Calculated properties

We ran MACE-MPA-0 (machine-learned potential) on LiMg2AlO4 (space group I-42m) and found that its elastic modulus C44 is 85.47 GPa, its Poisson's ratio (Voigt–Reuss–Hill average) is 0.287, its speed of sound (longitudinal, polycrystalline) is 7.978 km s⁻¹, its transverse acoustic velocity vT in polycrystalline form is 4.359 km s⁻¹ and its Debye temperature from elastic wave velocities is 642.5 K.
We ran PET-OMAD-S (machine-learned potential) on CaYS2 (space group P4/mmm) and found that its elastic modulus C44 is 29.07 GPa, its Poisson's ratio (Voigt–Reuss–Hill average) is 0.267, its speed of sound (longitudinal, polycrystalline) is 5.968 km s⁻¹, its transverse acoustic velocity vT in polycrystalline form is 3.365 km s⁻¹ and its Debye temperature from elastic wave velocities is 404.2 K.
When ScAgGa (space group P-6m2) is calculated with MACE-MPA-0 (machine-learned potential), the elastic modulus C44 is 32.65 GPa, the Poisson's ratio (Voigt–Reuss–Hill average) is 0.275, the speed of sound (longitudinal, polycrystalline) is 4.534 km s⁻¹, the transverse acoustic velocity vT in polycrystalline form is 2.526 km s⁻¹ and the Debye temperature from elastic wave velocities is 314.9 K.
When Co3CuN (space group Pm-3m) is calculated with SOGGA11, the elastic modulus C44 is 83.89 GPa, the highest spin moment of any atom is 1.316 μB, the Poisson's ratio (Voigt–Reuss–Hill average) is 0.291, the speed of sound (longitudinal, polycrystalline) is 6.500 km s⁻¹, the transverse acoustic velocity vT in polycrystalline form is 3.529 km s⁻¹ and the Debye temperature from elastic wave velocities is 533.9 K.
When YTlGeBr6 (space group P312) is calculated with SevenNet-l3i5 (machine-learned potential), the elastic modulus C44 is 4.86 GPa, the Poisson's ratio (Voigt–Reuss–Hill average) is 0.332, the speed of sound (longitudinal, polycrystalline) is 2.103 km s⁻¹, the transverse acoustic velocity vT in polycrystalline form is 1.054 km s⁻¹ and the Debye temperature from elastic wave velocities is 104.8 K.
When InGa5BAs7 (space group R3m) is calculated with DFT-PBEsol, the elastic modulus C44 is 37.35 GPa, the Poisson's ratio (Voigt–Reuss–Hill average) is 0.259, the empirically predicted hardness HV is 6.124 GPa, the speed of sound (longitudinal, polycrystalline) is 4.826 km s⁻¹, the transverse acoustic velocity vT in polycrystalline form is 2.751 km s⁻¹ and the Debye temperature from elastic wave velocities is 324.4 K.
When Ca2Rh3Mg (space group R-3m) is calculated with PET-OMat-S (machine-learned potential), the elastic modulus C44 is 25.39 GPa, the Poisson's ratio (Voigt–Reuss–Hill average) is 0.338, the speed of sound (longitudinal, polycrystalline) is 4.670 km s⁻¹, the transverse acoustic velocity vT in polycrystalline form is 2.312 km s⁻¹ and the Debye temperature from elastic wave velocities is 289.5 K.
We ran SevenNet-l3i5 (machine-learned potential) on V4Rh (space group I4/m) and found that its elastic modulus C44 is 53.31 GPa, its Poisson's ratio (Voigt–Reuss–Hill average) is 0.397, its speed of sound (longitudinal, polycrystalline) is 5.506 km s⁻¹, its transverse acoustic velocity vT in polycrystalline form is 2.278 km s⁻¹ and its Debye temperature from elastic wave velocities is 321.4 K.
We ran DFT-PBEsol on AuAgIn (space group F-43m) and found that its elastic modulus C44 is 1.88 GPa, its Poisson's ratio (Voigt–Reuss–Hill average) is 0.490, its speed of sound (longitudinal, polycrystalline) is 2.901 km s⁻¹, its transverse acoustic velocity vT in polycrystalline form is 0.400 km s⁻¹ and its Debye temperature from elastic wave velocities is 48.94 K.
We ran MACE-MPA-0 (machine-learned potential) on Nb2TaVC4 (space group R-3m) and found that its elastic modulus C44 is 222.2 GPa, its Poisson's ratio (Voigt–Reuss–Hill average) is 0.257, its speed of sound (longitudinal, polycrystalline) is 8.030 km s⁻¹, its transverse acoustic velocity vT in polycrystalline form is 4.590 km s⁻¹ and its Debye temperature from elastic wave velocities is 686.5 K.
We ran PET-MAD-S 1.6 (machine-learned potential) on ZnPdAu6 (space group I4/mmm) and found that its elastic modulus C44 is 29.70 GPa, its Poisson's ratio (Voigt–Reuss–Hill average) is 0.405, its speed of sound (longitudinal, polycrystalline) is 3.018 km s⁻¹, its transverse acoustic velocity vT in polycrystalline form is 1.204 km s⁻¹ and its Debye temperature from elastic wave velocities is 158.3 K.
When MgInAlO4 (space group R3m) is calculated with PET-MAD-S 1.6+D3(BJ) (machine-learned potential), the elastic modulus C44 is 77.53 GPa, the Poisson's ratio (Voigt–Reuss–Hill average) is 0.316, the speed of sound (longitudinal, polycrystalline) is 7.420 km s⁻¹, the transverse acoustic velocity vT in polycrystalline form is 3.848 km s⁻¹ and the Debye temperature from elastic wave velocities is 576.1 K.
We ran PET-OMat-S+D3(BJ) (machine-learned potential) on InAl5AsSb5 (space group P3m1) and found that its elastic modulus C44 is 24.20 GPa, its Poisson's ratio (Voigt–Reuss–Hill average) is 0.281, its empirically predicted hardness HV is 4.163 GPa, its speed of sound (longitudinal, polycrystalline) is 4.509 km s⁻¹, its transverse acoustic velocity vT in polycrystalline form is 2.488 km s⁻¹ and its Debye temperature from elastic wave velocities is 268.7 K.
When CdTl4Sb4S (space group R3m) is calculated with DFT-PBEsol, the elastic modulus C44 is 12.94 GPa, the Poisson's ratio (Voigt–Reuss–Hill average) is 0.335, the speed of sound (longitudinal, polycrystalline) is 2.854 km s⁻¹, the transverse acoustic velocity vT in polycrystalline form is 1.423 km s⁻¹ and the Debye temperature from elastic wave velocities is 146.2 K.
We ran PET-OMAD-S (machine-learned potential) on PdAuAgCu (space group P4mm) and found that its elastic modulus C44 is 70.70 GPa, its Poisson's ratio (Voigt–Reuss–Hill average) is 0.372, its speed of sound (longitudinal, polycrystalline) is 3.956 km s⁻¹, its transverse acoustic velocity vT in polycrystalline form is 1.786 km s⁻¹ and its Debye temperature from elastic wave velocities is 244.0 K.
When MoNi4 (space group R-3m) is calculated with MACE-MPA-0 (machine-learned potential), the elastic modulus C44 is 79.93 GPa, the Poisson's ratio (Voigt–Reuss–Hill average) is 0.342, the speed of sound (longitudinal, polycrystalline) is 5.885 km s⁻¹, the transverse acoustic velocity vT in polycrystalline form is 2.886 km s⁻¹ and the Debye temperature from elastic wave velocities is 421.6 K.
We ran PET-MAD-S 1.6 (machine-learned potential) on Ca2AuIn (space group P4/mmm) and found that its elastic modulus C44 is 31.88 GPa, its Poisson's ratio (Voigt–Reuss–Hill average) is 0.270, its speed of sound (longitudinal, polycrystalline) is 3.468 km s⁻¹, its transverse acoustic velocity vT in polycrystalline form is 1.947 km s⁻¹ and its Debye temperature from elastic wave velocities is 218.1 K.
When GaIn2As2Sb (space group I-4m2) is calculated with DFT-PBEsol, the elastic modulus C44 is 32.17 GPa, the Poisson's ratio (Voigt–Reuss–Hill average) is 0.292, the empirically predicted hardness HV is 3.878 GPa, the speed of sound (longitudinal, polycrystalline) is 3.960 km s⁻¹, the transverse acoustic velocity vT in polycrystalline form is 2.145 km s⁻¹ and the Debye temperature from elastic wave velocities is 233.8 K.
We ran MACE-MPA-0 (machine-learned potential) on VInO2 (space group R-3m) and found that its elastic modulus C44 is 38.99 GPa, its Poisson's ratio (Voigt–Reuss–Hill average) is 0.309, its speed of sound (longitudinal, polycrystalline) is 5.698 km s⁻¹, its transverse acoustic velocity vT in polycrystalline form is 2.997 km s⁻¹ and its Debye temperature from elastic wave velocities is 416.7 K.
When ScTa3Zr2 (space group P-62m) is calculated with SevenNet-l3i5 (machine-learned potential), the elastic modulus C44 is 26.36 GPa, the Poisson's ratio (Voigt–Reuss–Hill average) is 0.418, the speed of sound (longitudinal, polycrystalline) is 4.051 km s⁻¹, the transverse acoustic velocity vT in polycrystalline form is 1.517 km s⁻¹ and the Debye temperature from elastic wave velocities is 186.5 K.
When Ga4Al2PSb5 (space group P3m1) is calculated with PET-OMat-S (machine-learned potential), the elastic modulus C44 is 24.44 GPa, the Poisson's ratio (Voigt–Reuss–Hill average) is 0.253, the empirically predicted hardness HV is 4.357 GPa, the speed of sound (longitudinal, polycrystalline) is 4.292 km s⁻¹, the transverse acoustic velocity vT in polycrystalline form is 2.467 km s⁻¹ and the Debye temperature from elastic wave velocities is 267.4 K.
When HfWN (space group P31m) is calculated with MACE-MPA-0 (machine-learned potential), the elastic modulus C44 is 61.87 GPa, the Poisson's ratio (Voigt–Reuss–Hill average) is 0.297, the speed of sound (longitudinal, polycrystalline) is 4.058 km s⁻¹, the transverse acoustic velocity vT in polycrystalline form is 2.182 km s⁻¹ and the Debye temperature from elastic wave velocities is 303.2 K.
When TaRuCoZn (space group F-43m) is calculated with DFT-PBEsol, the elastic modulus C44 is 119.3 GPa, the direction-averaged ωp is 1.992 eV, the orientation-averaged ρλ product is 53.53 10⁻¹⁶ Ω m², the Poisson's ratio (Voigt–Reuss–Hill average) is 0.317, the speed of sound (longitudinal, polycrystalline) is 5.458 km s⁻¹ and the transverse acoustic velocity vT in polycrystalline form is 2.824 km s⁻¹.
When Rb4Na2PAs (space group P-6m2) is calculated with PET-MAD-S 1.6 (machine-learned potential), the elastic modulus C44 is 10.70 GPa, the Poisson's ratio (Voigt–Reuss–Hill average) is 0.227, the speed of sound (longitudinal, polycrystalline) is 3.100 km s⁻¹, the transverse acoustic velocity vT in polycrystalline form is 1.842 km s⁻¹ and the Debye temperature from elastic wave velocities is 185.5 K.